Computed values

formula & symmetry & case & method & remark & result \\
\hline
Ir4YBiO12 & C2/m & - & DFT (PBEsol) & doubtful & E_f -1.2 eV/atom \\
Sc4FeIn3 & P4/mmm & - & r2SCAN meta-GGA & doubtful & spin polarization near the Fermi level -36.66 % \\
V2Ti2O7 & P-1 & - & r2SCAN meta-GGA & - & E_f -3.0 eV/atom \\
GeNi₃Pd₃Si₅ & P4mm & neutral germanium vacancy defect (v_Ge), 48-site supercell & optPBE-vdW & - & electronic DOS in a window of about ±0.4 eV centered on the Fermi energy 0.272 states/eV per atom \\
F₂MnO₈P₂V & P1̄ & neutral manganese antisite on the phosphorus site (Mn_P), 28-site supercell & HISS & - & computed widest band gap in the vicinity of the Fermi level 2.882 eV; computed HOMO-LUMO energy gap ΔEHL 2.882 eV; total spin moment ms of the cell 10 Bohr magnetons; largest local spin magnetic moment μ_spin 3.516 Bohr magnetons \\
Cl₆LiRb₂Ti & P3̄m1 & (101̄0) surface, 6.0-Å-thick slab & HSE12s & doubtful: the cells may differ in a second way, such as a distortion that only some of them made, so their differences needn't come from the stated change & computed bandgap 3.5 eV \\
6H-Ba₃CaO₉Ru₂ & - & - & GAM & not the ground state & computed widest band gap in the vicinity of the Fermi level 0.481 eV; computed HOMO-LUMO energy gap ΔEHL 0.481 eV \\
BaHInSn & P3m1 & gallium-for-indium substitution (Ga_In), 16.7% Ga doping & DSH & - & computed widest band gap in the vicinity of the Fermi level 0.806 eV; computed HOMO-LUMO energy gap ΔEHL 0.806 eV \\
Cu₃Pt₄ & I4/mmm & (100) surface, 6.8-Å-thick slab & r2SCAN meta-GGA & - & electron work function 4.8 eV \\
CoIr₄ & - & (0001) thin film, ~11 Å thick ({111} of the parent cubic lattice), outermost Ir replaced by Ru & MS1 & - & electron work function 5.1 eV \\
Mo₆NbW & P4/mmm & - & HISS & - & electronic DOS in a window of about ±0.4 eV centered on the Fermi energy 0.355 states/eV per atom \\
Zr5Te4 & I4/m & Y substituting for Zr (12-fold site), 1 in 15 & r2SCAN meta-GGA & - & lattice constant a 10.94 Å; c 3.873 Å; ⟨dNN⟩ (dopant site, 12-fold coordination) 3.212 Å; relative variation of the volume per atom 1.229 % \\